monoclinic CsNaCdO2 [C2/m]; PBEsol; transverse speed of sound in a polycrystal: 1.854 km/s; elastic Debye temperature: 232.6 K
triclinic Cu2InGaSe3S [P1]; HISS; transverse speed of sound in a polycrystal: 2.361 km/s; elastic Debye temperature: 279.1 K
monoclinic LaYAg2Te4 [P2_1]; MACE-MPA-0+D3(BJ) (machine-learned potential); transverse speed of sound in a polycrystal: 1.765 km/s; elastic Debye temperature: 188.9 K
LiLa2RuO6 [C2/m]; HSEsol (remark: not the ground state); transverse speed of sound in a polycrystal: 2.672 km/s; elastic Debye temperature: 393.0 K
orthorhombic HfZr2Ti3Nb3Pd3 [Cmm2]; PET-OMat-S (machine-learned potential); transverse speed of sound in a polycrystal: 2.171 km/s; elastic Debye temperature: 277.8 K
rhombohedral Ta2Mn3Si [R-3m]; PBEsol; transverse speed of sound in a polycrystal: 3.203 km/s; elastic Debye temperature: 453.2 K
monoclinic CdMg2Zn2S2Te3 [Cm]; PET-OMAD-S+D3(BJ) (machine-learned potential); transverse speed of sound in a polycrystal: 1.911 km/s; elastic Debye temperature: 216.0 K
cubic SrPb3S4 [Pm-3m]; LDA; transverse speed of sound in a polycrystal: 2.196 km/s; elastic Debye temperature: 248.9 K
monoclinic Sr2YScAg2Se6 [Cm]; PBEsol; transverse speed of sound in a polycrystal: 2.178 km/s; elastic Debye temperature: 249.8 K
rhombohedral CuAl4GaO8 [R3m]; PBEsol; transverse speed of sound in a polycrystal: 4.159 km/s; elastic Debye temperature: 656.0 K
CaMgTi2O6 [R3]; rigid-ion Morse (force field); transverse speed of sound in a polycrystal: 4.375 km/s; elastic Debye temperature: 644.6 K
tetragonal In4Ge2TeS [I-4]; MACE-MPA-0 (machine-learned potential); transverse speed of sound in a polycrystal: 1.697 km/s; elastic Debye temperature: 181.0 K
monoclinic Ca3AlGa2Si2NbO14 [C2]; PBEsol; transverse speed of sound in a polycrystal: 3.121 km/s; elastic Debye temperature: 454.9 K
PtRh2Cu [Cmmm]; PBEsol; transverse speed of sound in a polycrystal: 2.731 km/s; elastic Debye temperature: 382.3 K
monoclinic SrH2PbO2BrCl [Cm]; HSE03; transverse speed of sound in a polycrystal: 1.512 km/s; elastic Debye temperature: 187.7 K
orthorhombic Rb4AlGa3Si2Ge2 [Imm2]; PET-MAD-S 1.6 (machine-learned potential); transverse speed of sound in a polycrystal: 2.579 km/s; elastic Debye temperature: 274.0 K